Simulation summary

Task: estimate the r²SCAN result for HgBiO2 in P63/mmc, No. 194.
Answer: density of states N(E) averaged over approximately E_F ± 0.2 eV 0.559 states/eV per atom

Task: estimate the PBE+D3(BJ) result for BiSbSeTe2 in R3m, No. 160.
Answer: volume 30.7 Å³/atom

Q: What does MACE-MPA-0 (machine-learned potential) give for Si2CGe in R3m, No. 160 (-0.5% uniaxial strain along [0001])?
A: The ΔE vs. the undeformed cell is 0.113 meV per atom and the uniaxial stress (+ tensile, − compressive) is -0.566 GPa.

Task: estimate the PBEsol+U result for ordered Mg0.5Zn0.5O in P3m1, No. 156.
Answer: volume 11.9 Å³/atom

Q: What does PBE0 give for β-chromium orthophosphate in Cmcm, No. 63 (-1.5% biaxial strain in the (001) plane) (remark: not the ground state)?
A: The magnetic moment is 0.50 μ_B/atom.

Task: estimate the CHGNet 0.3.0 (machine-learned potential) result for ordered InP0.5Sb0.5 in R3m, No. 160 (+0.75% uniaxial strain along [0001]).
Answer: ΔE vs. the undeformed cell 0.162 meV per atom and uniaxial stress (+ tensile, − compressive) 0.225 GPa

Task: estimate the revPBE result for ZrRuPtSi2 in I-4m2, No. 119.
Answer: density of states N(E) averaged over approximately E_F ± 0.2 eV 0.389 states/eV per atom

Q: What does rVV10 give for Sn4SSe4Te3 in Pm?
A: The volume is 30.4 Å³/atom.